DFT results

formula & symmetry & theory & remark & result \\
\hline
monosodium phosphoramidate & P6$_3$, no. 173 & r2SCAN & signs depend on the cell's orientation & piezoelectric matrix element e$_{14}$ (stress-charge form) -0.01 C/m2; piezoelectric matrix element e$_{15}$ (stress-charge form) 0.33 C/m2; piezoelectric matrix element e$_{31}$ (stress-charge form) 0.28 C/m2; piezoelectric matrix element e$_{33}$ (stress-charge form) 0.43 C/m2 \\
BaAl$_2$O(BO$_3$)$_2$ & R32, no. 155 & r2SCAN & signs depend on the cell's orientation & piezoelectric matrix element e$_{11}$ (stress-charge form) -0.29 C/m2; piezoelectric matrix element e$_{14}$ (stress-charge form) 0.11 C/m2 \\